Formula & Space group & Method & Result & measured \\
\hline
orthorhombic Rb$_{2}$Zn$_{3}$S$_{4}$ & Ibam & r2SCAN+rVV10 & modulus of rigidity 19 GPa; Young's modulus 49 GPa & - \\
hexagonal KSnAs & P6$_{3}$mc & an optimally tuned hybrid (PBE-based, with a spin-orbit correction) & calculated E$_{g}$,dir − E$_{g}$,fund (OT hybrid functional) 0.03 eV & - \\
monoclinic Li$_{6}$V$_{2}$O$_{7}$ (010) surface & C2/c & r2SCAN & r²SCAN adsorption energy E$_{ads}$ of molecularly adsorbed H$_{2}$ -0.12 eV & - \\
tetragonal Hf$_{4}$ZrN$_{5}$ & I4/m & r2SCAN & r²SCAN adsorption energy of F -2.801 eV & - \\
rhombohedral YHfZr$_{2}$N$_{4}$ & R3m & r2SCAN & elongation of the equilibrium morphology 1; flatness of the Wulff polyhedron 1; relative area of the most exposed facet family in the Wulff construction 97 %; surface energy weighted by Wulff facet area fractions 1.52 J/m2; formation energy E$_{f}$ of 5 nm NPs -1.773 eV atom⁻¹; equilibrium morphology sphericity 0.81 & - \\
rhombohedral Dy$_{5}$Se$_{4}$ & R$\bar{3}$m & r2SCAN+rVV10 & K$_{0}$ 79 GPa & - \\
cubic TiW$_{3}$ & Fm$\bar{3}$m & PBEsol & enthalpy of formation -0.07 eV atom⁻¹ & - \\
Hf2TlC & P63/mmc & r2SCAN & elongation of the equilibrium morphology 1.02; flatness of the Wulff polyhedron 1; relative area of the most exposed facet family in the Wulff construction 40 %; surface energy weighted by Wulff facet area fractions 1.93 J/m2; formation energy E$_{f}$ of 5 nm NPs -0.448 eV atom⁻¹; equilibrium morphology sphericity 0.94 & - \\
BGO (BGO) & - & G0W0 with spin-orbit coupling & calculated energy gap 5.17 eV & band gap 4.1 eV (eulytite, 298 K, approximate value) \\
trigonal Pd$_{2}$Bi$_{3}$Se & P$\bar{3}$m1 & r2SCAN+rVV10 & modulus of rigidity 19 GPa; Young's modulus 52 GPa & - \\
monoclinic CuCdAlTe$_{3}$ (010) surface & Cm & HSE06, as a correction to r2SCAN+rVV10 & ionisation potential at the HSE06 level 5.13 eV; electron affinity χ of the lowest-energy surface calculated with HSE06 3.49 eV & - \\
triclinic Fe$_{2}$(C$_{2}$O$_{4}$)(HPO$_{4}$)$_{2}$·2H$_{2}$O & P$\bar{1}$ & r2SCAN+rVV10 & K$_{0}$ 42 GPa & - \\
monoclinic Zn$_{16}$Si$_{16}$Sb$_{31}$P (10$\bar{1}$) surface & C2 & r2SCAN & γ$_{surf}$ 0.68 J/m2 & - \\
tetragonal YRuIn$_{5}$ (113) surface & P4/mmm & r2SCAN & γ$_{surf}$ 1.01 J/m2 & - \\
rhombohedral Ti$_{4}$CH$_{3}$ (0001) surface & R$\bar{3}$m & RPBE & RPBE E$_{ads}$(N$_{2}$, molecular) -3.28 eV & - \\
BaP8 & P-1 & r2SCAN+rVV10 & volume per atom 22.1 A^3/atom & - \\